Computed values

At the HSE06 hybrid DFT level, an adatom of Cl on the Se face on free-standing monolayer MoSSe (Janus 2H) (remark: such sites, shapes and spins missed their lab check) shows a h_Cl above the outer atomic plane (q = 0) of 2.49 angstrom, a Bader partial charge on the Cl atom, cell charge 0 of -0.38 e, a net spin magnetic moment (q = -1) of 0.0 μ_B, a nearest-neighbour Cl–Se distance in charge state -1 of 3.11 angstrom, a h_Cl above the outer atomic plane (q = -1) of 2.51 angstrom and a Bader partial charge on the Cl atom, cell charge -1 of -0.74 e.